Simulation summary

Calculations on tetragonal (P42/nmc) ZrO2 with Y on 6.25% of the cation sites, compensating vacancies on 1.56% of the O sites and uncompensated vacancies on 1.56% of the O sites (stress-free, one quasi-random Zr30Y2O62 cell) with DFT (PBEsol) (remark: the same calculation in r2SCAN+rVV10 missed its lab check) yield a mean static permittivity (at fixed strain) of 41.5, a lowest principal static permittivity (at fixed strain) of 23.5, a middle principal static permittivity (at fixed strain) of 47.8 and a highest principal static permittivity (at fixed strain) of 53.0.

Calculations on the reaction O-[C4H12NSi]* + HfI4 → O-HfI3* + [C4H12NSi]I at a full inhibitor layer of bis(dimethylamino)dimethylsilane (bound by SiMe2(NMe2)2 + H* → SiC4H12N* + C2H7N; 2.1 per nm²) on amorphous SiO2 with 4.1 OH per 100 Å² of surface (10 Pa gas pressure, 1.45 nm² cell) with transition-state theory on rev-vdW-DF2//r²SCAN+rVV10 (remark: not checked against measurements; one patch of a glass that a learned potential made; the slab has a lower form; with estimated vibrations) yield a log10 of the net rate per site in s⁻¹, ignoring competing reactions (150 °C) of -16.4, a log10 of the net rate per site in s⁻¹, ignoring competing reactions (250 °C) of -13.6 and a log10 of the net rate per site in s⁻¹, ignoring competing reactions (350 °C) of -11.7.

With PBE0-D3(BJ)//ωB97X-D3(BJ), we obtain for the gas-phase ion-pair formation e⁻ + SnMe2(vinyl) → SnMe(vinyl)⁺ + CH3⁻ + e⁻ (remark: not checked against measurements) a thermochemical threshold energy at 0 K of 9.28 eV.

Calculations on a suspended (100)-oriented film, 0.72 nm in thickness, of nickel monoaluminide (Pm-3m) (5 atomic layers, Al-terminated on both sides, ordered F adlayer of 6.1 atoms/nm² on the top surface, T = 300 K, transport along [011]) with r2SCAN meta-GGA (remark: not checked against measurements) yield a ballistic conductance per width (Fermi level shifted by -0.2 eV) of 8.83 G₀/nm, a ballistic conductance per width (Fermi level shifted by -0.1 eV) of 7.79 G₀/nm, a ballistic conductance per width (Fermi level shifted by +0.1 eV) of 8.89 G₀/nm and a ballistic conductance per width (Fermi level shifted by +0.2 eV) of 9.24 G₀/nm.

With harmonic transition-state theory on optB88-vdW//rev-vdW-DF2, we obtain for the SiF2I2* → SiFI2* + F* step on the Si-terminated IrSi(011) slab (axes b < a < c) (remark: the same calculation in rev-vdW-DF2 missed its lab check on barriers; only an estimate, as no saddle converged) a log10 of the forward rate constant in s⁻¹ (200 °C) of 8.3, a log10 of the forward rate constant in s⁻¹ (300 °C) of 9.1, a log10 of the forward rate constant in s⁻¹ (400 °C) of 9.7, a log10 of the backward rate constant in s⁻¹ (300 °C, per site at unit coverages) of -4.4 and a log10 of the reaction probability per collision from the gas (300 °C) of -1.9.

Calculations on Ti in an interstitial position in monoclinic hafnia (charge +3, spin 1/2, about C1 symmetry, nucleus: Hf with 7 O at 2.02 to 2.27 Å and 1 Ti at 2.69 Å, 2.69 Å from the atom with the most spin) with r²SCAN on HSE06 geometries (remark: hardly checked against measurements for such a metal; the isotropic part lacks core polarization) yield an isotropic ¹⁷⁷Hf hyperfine coupling a of -5.72 MHz and an axial ¹⁷⁷Hf hyperfine coupling b (A∥ = a + 2b) of 2.69 MHz.

Calculations on a Zn atom (neighbours O at 1.92, 1.96, 2.00 and 2.33 Å; nearest metal Zn at 2.93 Å; 1.73 Å from the defect) at an O vacancy (charge +1; the missing O was bonded to 1 In and 2 Zn; nearest metals Zn at 1.7 Å, In at 1.9 Å, Zn at 2.3 Å, In at 3.3 Å and Zn at 3.3 Å) in amorphous InGaZnO4 quenched at 270 K/ps with HSE06 on r²SCAN geometries (remark: a learned potential made the glass; it may ionize in a larger cell; this form is never the stable one in HSE06) yield a net s spin on the atom (in its PAW sphere) of 0.013 electrons, a net p spin on the atom (in its PAW sphere) of 0.015 electrons and a net d spin on the atom (in its PAW sphere) of 0.011 electrons.

Calculations on Si–Ge bond cleavage in Si(GeH3)3-GeH3 (a cluster model of SiGe) by HF in aqueous solution (associative pathway, 3 additional explicit waters, etchant concentration 1 mol/L) with PBE0-D3(BJ)/SMD//B3LYP-D4 (remark: this method missed its lab check; the change with temperature is unreliable; rough, as its top isn't a saddle; ωB97M-V's barriers for Ge and SiGe are far above those from measured etch rates) yield a log10 of the Eyring rate per bond in s⁻¹ (80 °C, 1 mol/L of etchant) of -8.1.

Calculations on the loss of Cl from Al(CH3CH(CH2)CH3)2Cl* to form Al(CH3CH(CH2)CH3)2* + Cl* on the IrAl(110) facet with a mixed aluminum–iridium top layer with harmonic transition-state theory on optB88-vdW//rev-vdW-DF2 (remark: the same calculation in rev-vdW-DF2 missed its lab check on barriers; the saddle has no imaginary mode on a rigid slab; the saddle is mainly another motion than the bond's breaking) yield a log10 of the backward rate constant in s⁻¹ (300 °C, per site at unit coverages) of 11.2 and a log10 of the reaction probability per collision from the gas (300 °C) of 0.0.

With r2SCAN meta-GGA, we obtain for GaAs (F-43m) (in shear on (111) along [-1-12], other stresses relaxed) a shear modulus (at small strain) of 39 GPa.

With r²SCAN on r²SCAN+rVV10 geometries, we obtain for one Cl2 molecule in organosilicate glass (SiCOH) with two methyl groups to three Si (modelled as Si27C18O45H54) (remark: not checked against measurements; the glass is a bond-switching model; for the intact gas, which may also react with the glass) a solution energy at the lowest site (from the free gas, negative if bound, median over 5 cells) of -0.14 eV.

Calculations on BCl3 on Ge(100)-(2×1) with each dimer atom capped by a single Cl (0.78 intact molecules per nm²) with r²SCAN+rVV10 (remark: not checked against measurements) yield an adsorption energy (negative if bound) of -0.25 eV.

Calculations on the gas-phase dissociation TiMeCl⁻ → TiMe + Cl⁻ with ωB97M-V//ωB97X-D3(BJ) (remark: not checked against measurements; a ground state's spin is unsure) yield a dissociation energy at 0 K of 2.36 eV.

Calculations on the reaction Si-C + NH3 → Si-NH2 + H-C of one molecule with one Si-C bond in a-SiOCN containing 11 at.% H (Si40O40N18C10H14 cell) (at one 1.86 Å bond picked as typical, with the attacked Si bonded to 2 O, 1 N and 1 C, and the leaving C to 2 H and 2 Si at angles of 109°, 110° and 112° to the bond, at the transition state) with r²SCAN+rVV10 (remark: the glass is a bond-switching model) yield an imaginary wavenumber with the rest of the glass held still of 1262 cm-1, a distance from the attacked Si to the leaving C of 2.44 Å, a distance from the attacked Si to the molecule's N of 1.85 Å, a distance from the molecule's N to the transferred H of 1.24 Å and a distance from the leaving C to the transferred H of 1.40 Å.

With RPBE//rev-vdW-DF2, we obtain for an adlayer of atomic Mo on Mo(321) (1.11 nm² cell) (remark: not checked against measurements) a mean formation energy per adsorbate (0.9 per nm², against Mo(s)) of 0.50 eV, a mean formation energy per adsorbate (5.4 per nm², against Mo(s)) of -0.02 eV, a mean formation energy per adsorbate (10.8 per nm², against Mo(s)) of 0.00 eV and a mean formation energy per adsorbate (16.2 per nm², against Mo(s)) of 0.00 eV.

Calculations on Ru replacing Al at the (211) twin in θ CuAl2 (solute coverage of one atom per 0.74 nm²) with RPBE (remark: not checked against measurements) yield a segregation energy from a substitutional site in bulk CuAl2 (negative if bound) (most stable site) of -1.05 eV.